First-principles data

| Crystal | Symmetry | System | Theory | Enthalpy relative to the I4/mmm phase [meV per atom] |
|---|---|---|---|---|
| O₂Si | P4₁2₁2, #92 | at 6 GPa | BKS (force field) | -245.8 |